First-principles data

Crystal & System & Functional & Remark & Result \\
\hline
an O vacancy near the interface of amorphous Al2O3 on amorphous InGaZnO4 & 6.4 Å into the amorphous InGaZnO4 from interface 1 & HSE06 & one site in one model; one charge is only metastable; the glass itself may hold the carrier; the defect moves or rebonds away from this site; a lower structure may be missing; this method missed its lab check & Fermi level above the amorphous InGaZnO$_{4}$ VBM at which charge states +2 and +1 have equal formation energy 3.53 eV; Fermi level above the amorphous InGaZnO$_{4}$ VBM at which charge states +2 and 0 have equal formation energy 2.97 eV \\
V_O with added S near the a-SiO$_{2}$/a-InGaZnO$_{4}$ interface & 0.8 angstroms inside the InGaZnO$_{4}$ (amorphous) from interface 1 & HSE06 & one site in one model; a metastable level; the glass itself may hold the carrier; includes a wider rearrangement of the stack; an unsure charge correction; this method missed its lab check & Fermi level above the amorphous InGaZnO$_{4}$ VBM at which charge states +4 and +3 have equal formation energy 1.88 eV \\